Simulation summary

At the DFT-r2SCAN level, Pt7AuBi2Sb2 (I4/mmm) shows a maximum ρλ over the transport axes of 40.8 ×10⁻¹⁶ Ω m².
According to DFT-r2SCAN, Ba2Mg3Zn6 (Cmmm) has a maximum ρλ over the transport axes of 24.6 ×10⁻¹⁶ Ω m².
At the DFT-r2SCAN level, ZrCrP (Pnma) shows a maximum ρλ over the transport axes of 64.5 ×10⁻¹⁶ Ω m².
According to DFT-r2SCAN, Cr5MnCo6 (Cmmm) has a maximum ρλ over the transport axes of 14.7 ×10⁻¹⁶ Ω m² and a current spin polarisation P of 55 %.
According to r²SCAN+U, V6O11F (C2) has a maximum ρλ over the transport axes of 97.3 ×10⁻¹⁶ Ω m² and a current spin polarisation P of 100 %.
According to DFT-r2SCAN, Fe3Ni7 (C2/m) has a maximum ρλ over the transport axes of 12.4 ×10⁻¹⁶ Ω m² and a current spin polarisation P of 81 %.
At the DFT-r2SCAN level, MnAlP (Pnma) shows a maximum ρλ over the transport axes of 47.3 ×10⁻¹⁶ Ω m².
According to DFT-r2SCAN, CuCoSe6 (P-1) has a maximum ρλ over the transport axes of 719 ×10⁻¹⁶ Ω m².
According to DFT-r2SCAN, Pd3Pt2In4 (C2/m) has a maximum ρλ over the transport axes of 16.9 ×10⁻¹⁶ Ω m².
According to DFT-r2SCAN, Zr5TaRu6 (Immm) has a maximum ρλ over the transport axes of 15.9 ×10⁻¹⁶ Ω m².
At the DFT-r2SCAN level, Sr2Pt3AgZn4 (P-4m2) shows a maximum ρλ over the transport axes of 29.8 ×10⁻¹⁶ Ω m².
According to DFT-r2SCAN, Ca2Cu4Al5 (Fmmm) has a maximum ρλ over the transport axes of 25.2 ×10⁻¹⁶ Ω m².
At the DFT-r2SCAN level, TiIr2Al8 (Immm) shows a maximum ρλ over the transport axes of 46.7 ×10⁻¹⁶ Ω m².
According to DFT-r2SCAN, HfNb2C3 (Immm) has a maximum ρλ over the transport axes of 13.2 ×10⁻¹⁶ Ω m².
According to DFT-r2SCAN, EuCuSb (P63/mmc) has a maximum ρλ over the transport axes of 208 ×10⁻¹⁶ Ω m² and a current spin polarisation P of 87 %.
At the DFT-r2SCAN level, CaAu4Al4 (P42/nmc) shows a maximum ρλ over the transport axes of 31.3 ×10⁻¹⁶ Ω m².